crystal & symmetry & system & theory & remark & result \\
\hline
W(110) (clean surface) & - & Ru atom (bonded to 6 C, and to 4 W of the surface) of intact adsorbed Ru(EtCp)2, coverage 0.88 per nm² & r2SCAN on r2SCAN+rVV10 geometries & partly dissociated, with a bond stretched by over 18% & ground-state Bader charge of Ru -0.05 e; q$_{Bader}$(Ru) with the core hole (hole charge included) -0.30 e; core-hole-induced increase in the adsorbate's Bader electron count (overestimates CT) 1.07 \\
TaN (tantalum nitride) & P-62m & ruthenium interstitial & r²SCAN & - & net Bader charge of ruthenium -1.19 e; magnetic moment on the Ru atom 0 μB; relaxation volume 21.4 Å3; nearest Ru–Ta separation 2.21 Å; nearest Ru–N separation 2.24 Å \\
Ru atom inserted into amorphous Y$_2$O$_3$ & - & charge +2, mean over cells' lowest sites & r²SCAN & a learned potential made the glass & Ru Bader charge 0.95 e; total magnetization 2 μB \\